Calculations on GaN(101̄0) with one OH on each top Ga and one H on each top N, after 1.0 OH per nm² are replaced by Cl (surface unit cell of 0.99 nm²) with rev-vdW-DF2//r2SCAN+rVV10 yield a vacuum level offset between the modified and unmodified surfaces (modified minus unmodified), referenced to the bulk-like region of the slab of 0.25 eV.
Calculations on Cl-terminated Ge(111) (one Cl per top Ge atom) with 4.8 Cl per nm² additionally adsorbed (surface unit cell of 1.25 nm²) with RPBE//r2SCAN+rVV10 (remark: a rebuilt layer, which a real surface needn't reach; r2SCAN+rVV10 missed its lab check on level shifts) yield a vacuum level offset between the modified and unmodified surfaces (modified minus unmodified), referenced to the bulk-like region of the slab of 0.02 eV.
Calculations on a reconstructed, initially clean β-Si₃N₄(0001) surface with 5.3 adsorbed H atoms per nm² (surface unit cell of 1.50 nm²) with rev-vdW-DF2//r2SCAN+rVV10 (remark: a rebuilt layer, which a real surface needn't reach) yield a vacuum level offset between the modified and unmodified surfaces (modified minus unmodified), referenced to the bulk-like region of the slab of -0.99 eV.